Simulation summary

Q: What does r²SCAN give for polar orthorhombic (Pca21) ZrO2 with Gd on 6.25% of the cation sites, Ce on 3.12% of the cation sites and compensating vacancies on 1.56% of the O sites (stress-free, one quasi-random Zr29Gd2CeO63 cell, single domain, axis 1 the long one and 3 along the polarization as counted from fluorite) (remark: not checked against measurements)?
A: The stress-form piezoelectric constant (e33) is -1.32 C/m2, the stress-form piezoelectric constant (e31) is -1.46 C/m2, the stress-form piezoelectric constant (e32) is -1.76 C/m2, the stress-form piezoelectric constant (e15) is -0.18 C/m2 and the stress-form piezoelectric constant (e24) is 0.73 C/m2.

Q: What does HSE06 give for hydrogen at an interstitial site (H_{i}) in beta-silicon nitride (charge +1)?
A: The minimum hydrogen–nitrogen separation r_min is 1.07 Å, the spring constant for stretching between hydrogen and the closest nitrogen atom is 20.9 eV/Å², the H–N distance to the 2nd nearest N atom is 1.63 Å, the H–N stretching force constant for the 2nd nearest N atom is -2.5 eV/Å², the d(H–Si) for the 3 closest Si atoms is 2.19 Å and the H–Si stretching force constant for the 3 nearest Si neighbors is 3.3 eV/Å².

Q: What does B2GP-PLYP-D3(BJ)//ωB97X-D3(BJ) give for gaseous In(NMe3)⁻ (triplet, anion of: (trimethylamine)indium) (remark: the singlet is spin-contaminated, so the true gap is probably about twice this; more diffuse functions might bind the anion more; the ion is at best metastable)?
A: The singlet–triplet splitting ΔEST (singlet minus triplet, no ZPE) is 0.12 eV.

Q: What does r2SCAN-D4//ωB97X-D3(BJ) give for the gas-phase dissociative ionization e⁻ + SiCl3(OtBu) → SiCl2(OtBu) + Cl⁺ + 2 e⁻ (remark: not checked against measurements)?
A: The minimum energy thermochemically required for the reaction at 0 K is 17.69 eV.

Q: What does r2SCAN+rVV10 give for the reaction Si-O + H2O → Si-OH + H-O of one molecule with one Si-O bond in MgSiO3 (amorphous) (at one 1.61 Å bond picked as typical, with the attacked Si bonded to 4 O, and the leaving O to 1 Si and 3 Mg at angles of 82°, 99° and 113° to the bond, in the product) (remark: a learned potential made the glass; other bonds change too; the attacked bond doesn't fully break)?
A: The net Bader charge of the silicon atom under attack is 3.24 e, the AIM charge on the departing oxygen atom is -1.51 e, the Bader charge on the O atom of the molecule is -1.44 e and the net Bader charge on the transferring H is 0.65 e.

Q: What does ωB97M-V//ωB97X-D3(BJ) give for the gas-phase dissociative ionization e⁻ + AlMe3(NCMe) → AlMe3 + MeCN⁺ + 2 e⁻ (NCMe: acetonitrile) (remark: not checked against measurements)?
A: The minimum energy thermochemically required for the reaction at 0 K is 12.57 eV.

Task: estimate the r2SCAN ΔSCF on HSE06 geometries result for an O atom (bonded to 2 Al at 1.93 to 1.98 Å and 2 In at 2.14 to 2.17 Å; at the interface) in a stack of bixbyite In2O3(001) capped with amorphous Al2O3 (remark: atoms' shifts narrowly missed their lab check; one small model of the interface).
Answer: core-level O 1s binding-energy shift (relative to the mean line inside the bixbyite In2O3) 0.64 eV

Task: estimate the harmonic transition-state theory on rev-vdW-DF2 result for the reaction CH3N* → CH2N* + H* on Al-terminated γ-TiAl(110) (remark: this method missed its lab check on barriers).
Answer: log10 kf(200 °C) in s⁻¹ 2.7, log10 kf(300 °C) in s⁻¹ 4.3, log10 kf(400 °C) in s⁻¹ 5.5 and log10(k_rev/s⁻¹) at 300 °C, per site at unit coverages 2.8